Computed values

Task: estimate the r²SCAN+U result for Ba4La2Fe3CrO12F2 [Pmma, #51].
Answer: net magnetic moment μ 0.00 μB/atom

Task: estimate the HSE06, of the electrons alone, at long wavelengths result for H-type lanthanum disilicate [P-1, #2].
Answer: n 1.809 and birefringence magnitude 0.033
Experiment gives La2Si2O7 (phase not stated) a refractive index of 1.762 (at 589 nm, greatest principal value).

Q: What does r²SCAN0 give for LiMg7(IO4)(SO4)7 [P1, #1]?
A: The heat of formation is -1.95 eV/atom.

Q: What does r²SCAN give for Ti4Mn3Fe3Ni2 [P-6m2, #187]?
A: The average formation energy E_f for a vacancy set is 1.79 eV.

Q: What does HSE06+D3 give for SnI2 (tin(II) iodide) [P-3m1, #164]?
A: The volume per atom is 38.7 Å3/atom.

Q: What does RPBE give for Ba2PdSi (001) [P2_1/m, #11]?
A: The N adsorption energy (RPBE) is -0.74 eV, the E_ads of N2 (RPBE) is -0.06 eV and the difference in adsorption energy (N minus N2) calculated with the RPBE functional is -0.68 eV.

Task: estimate the optB86b-vdW result for ZrSe2S [P2_1/m, #11].
Answer: volume per atom 22.5 Å3/atom

Task: estimate the r²SCAN result for FeRuPtGe (100) [Pmn2_1, #31].
Answer: surface energy γ 1.20 J/m^2

Task: estimate the r²SCAN+rVV10 result for Sn2Nb2O7 (100) [C2/c, #15].
Answer: surface energy γ 0.65 J/m^2

Task: estimate the r²SCAN result for Li6Ag3Ta15O44 [R-3, #148].
Answer: net magnetic moment μ 0.00 μB/atom

Q: What does r²SCAN+rVV10 give for Ti6PdZn [P4mm, #99]?
A: The bulk modulus K is 125 GPa.

Q: What does r²SCAN, against HSE06's band edges give for P on S's site in Mg4HgS5 [I-4]?
A: The donor level below the CBM is 2.16 eV, the acceptor transition level relative to the valence band maximum is 1.54 eV, the min(ET − EV, EC − ET) for the deepest defect level is 1.54 eV, the acceptor-related photoluminescence band maximum ħω_max is 1.35 eV and the classical carrier capture barrier ΔEb is 0.86 eV.

Q: What does r²SCAN give for Ti3Cr2Si3 [P6_3/mcm, #193]?
A: The volume per atom is 13.7 Å3/atom.

Q: What does r²SCAN give for Zr2VRe3 (10-17) [R-3m, #166]?
A: The work function φ is 3.71 eV.

Q: What does GGA-PBEsol give for Sr15LaBiCr15O64 [P-4] (compare: mixture)?
A: The PBEsol equilibrium volume is 13.74 Å3/atom and the PBEsol formation enthalpy ΔHf at 0 K is -2.395 eV/atom.

Task: estimate the G0W0 from r²SCAN result for AgBe6Au11O24 [P-1, #2].
Answer: calculated QP gap at the G0W0 level 2.49 eV

Task: estimate the r²SCAN+rVV10 result for BiV3O9 [C222_1, #20].
Answer: bulk modulus K 39 GPa

Q: What does r²SCAN give for KIr2O4 [R-3m, #166]?
A: The modulus of rigidity (G) is 37 GPa and the Young's modulus is 98 GPa.

Task: estimate the HSE06, as a correction to r²SCAN result for La2ONBr (001) [I-4m2, #119].
Answer: ionization energy of the lowest-energy surface (HSE06) 4.95 eV and electron affinity (EA) from the HSE06 hybrid functional 2.56 eV

Task: estimate the r²SCAN result for LiLa3SnTe3 [P21/m].
Answer: heat of formation -1.51 eV/atom

Q: What does r²SCAN give for HfMn6Sn6 (10-10) [P6/mmm, #191]?
A: The surface energy γ is 0.99 J/m^2.

Q: What does HSE give for Ge3Te2O12 [P-6, #174]?
A: The calculated electronic band gap is 3.62 eV.

Q: What does r²SCAN give for Ni3Cu2Al5 [P4/mmm]?
A: The bulk modulus K is 160 GPa.

Q: What does r²SCAN+rVV10 give for NbWTe4 [Pmn21]?
A: The heat of formation is -0.31 eV/atom.